PBEsol run on Ca4SbCl5 [Immm] finished: transverse sound velocity v_t of the polycrystalline aggregate = 2.117 km/s, elastic Debye temperature θ_D = 235.0 K
PBEsol run on Ca2MgPAs [Cmc21] finished: transverse sound velocity v_t of the polycrystalline aggregate = 3.307 km/s, elastic Debye temperature θ_D = 378.6 K
HSE06 run on FrCsRhF5 [Pmmm] finished: transverse sound velocity v_t of the polycrystalline aggregate = 1.636 km/s, elastic Debye temperature θ_D = 190.1 K
PBEsol run on ScPO4 [P21/c] finished: transverse sound velocity v_t of the polycrystalline aggregate = 5.546 km/s, elastic Debye temperature θ_D = 874.3 K
PET-OMat-S (machine-learned potential) run on Sc6Co2NiPt3 [I4mm] finished: transverse sound velocity v_t of the polycrystalline aggregate = 2.104 km/s, elastic Debye temperature θ_D = 275.2 K
PBEsol run on SrCaNCl [P-6m2] finished: transverse sound velocity v_t of the polycrystalline aggregate = 3.092 km/s, elastic Debye temperature θ_D = 374.2 K
PBEsol run on ordered AlP0.75As0.25 [Pmm2] finished: transverse sound velocity v_t of the polycrystalline aggregate = 4.025 km/s, elastic Debye temperature θ_D = 483.5 K
PET-MAD-S 1.6 (machine-learned potential) run on BaSr2Pb3Se4S2 [C2] finished: transverse sound velocity v_t of the polycrystalline aggregate = 2.144 km/s, elastic Debye temperature θ_D = 227.6 K
PBEsol run on ordered HfGe0.5Si0.5O4 [Cmm2] finished: transverse sound velocity v_t of the polycrystalline aggregate = 4.035 km/s, elastic Debye temperature θ_D = 611.8 K
PBEsol run on In2GaAl2P5 [R3m] finished: transverse sound velocity v_t of the polycrystalline aggregate = 3.256 km/s, elastic Debye temperature θ_D = 383.7 K
PBEsol run on Al4NP3 [P3m1] finished: transverse sound velocity v_t of the polycrystalline aggregate = 4.154 km/s, elastic Debye temperature θ_D = 530.0 K
PBEsol run on ordered AlP0.5As0.25Sb0.25 [I-4] finished: transverse sound velocity v_t of the polycrystalline aggregate = 3.436 km/s, elastic Debye temperature θ_D = 400.7 K
PBEsol run on ordered Na0.75Li0.25H [Pm-3m] finished: transverse sound velocity v_t of the polycrystalline aggregate = 4.172 km/s, elastic Debye temperature θ_D = 588.0 K
BEEF-vdW run on Ni3PtAl8 [Pm-3m] finished: transverse sound velocity v_t of the polycrystalline aggregate = 3.072 km/s, elastic Debye temperature θ_D = 406.5 K
PBEsol run on ordered Mg0.25Cd0.5Hg0.25S0.5Se0.5 [Pm] finished: transverse sound velocity v_t of the polycrystalline aggregate = 1.716 km/s, elastic Debye temperature θ_D = 194.5 K
HSE06 run on Mn3Pb [P63/mmc] finished: transverse sound velocity v_t of the polycrystalline aggregate = 1.970 km/s, elastic Debye temperature θ_D = 241.1 K
MACE-MPA-0+D3(BJ) (machine-learned potential) run on In2LuAlSe4S2 [P1] finished: transverse sound velocity v_t of the polycrystalline aggregate = 2.027 km/s, elastic Debye temperature θ_D = 238.3 K
MACE-MPA-0 (machine-learned potential) run on CoNi3Cu2Sn2 [Fmmm] finished: transverse sound velocity v_t of the polycrystalline aggregate = 2.584 km/s, elastic Debye temperature θ_D = 363.1 K
PBEsol run on ordered In0.25Al0.75As0.25Sb0.75 [R3m] finished: transverse sound velocity v_t of the polycrystalline aggregate = 2.477 km/s, elastic Debye temperature θ_D = 268.2 K
MACE-MPA-0 (machine-learned potential) run on Co3NiCu2Sn2 [Fmmm] finished: transverse sound velocity v_t of the polycrystalline aggregate = 2.558 km/s, elastic Debye temperature θ_D = 361.0 K
PBEsol run on ordered Ba0.25Sr0.75Si2 [R32] finished: transverse sound velocity v_t of the polycrystalline aggregate = 3.018 km/s, elastic Debye temperature θ_D = 350.2 K
SevenNet-0 (machine-learned potential) run on Co4NiPtGa6 [I4/mmm] (remark: doubtful: it relaxed to a cell whose proportions differ from the given one's by over 8%) finished: transverse sound velocity v_t of the polycrystalline aggregate = 1.956 km/s, elastic Debye temperature θ_D = 282.7 K
PBEsol run on MgAlInSe4 [Imma] finished: transverse sound velocity v_t of the polycrystalline aggregate = 2.169 km/s, elastic Debye temperature θ_D = 251.8 K
AM05 run on NaHSe [P21/m] finished: transverse sound velocity v_t of the polycrystalline aggregate = 1.619 km/s, elastic Debye temperature θ_D = 199.7 K